Simulation summary

According to TPSS, Ta2Nb2HfC5 (space group C2/m) has an electronic density of states near the Fermi level (within about 0.4 eV) of 0.287 states/eV per atom.

At the r2SCAN+SOC level, LiRuO3 (space group R-3c) (remark: doubtful: a missing or small moment may come from starting with too little spin, or none) shows an electronic density of states near the Fermi level (within about 0.4 eV) of 0.610 states/eV per atom.